Simulation summary

r2SCAN+rVV10 run on ordered In0.25Ga0.75Se (space group No. 8), 2D form, 1 monolayer (remark: doubtful) finished: electron affinity = 3.81 eV
r2SCAN meta-GGA run on MgCuO3 (space group No. 148), (0001) facet, 18.2-Å-thick slab finished: work function = 7.72 eV
optB88-vdW run on β-Co finished: magnetic moment = 1.60 μB per atom; vs observed: saturation moment per atom 1.7 μB (fcc, approximate value)
HSE06@PBE run on 3C-SiC (space group No. 216), (110) facet, d_slab = 6.2 Å, hydrogen termination finished: electron affinity = 2.32 eV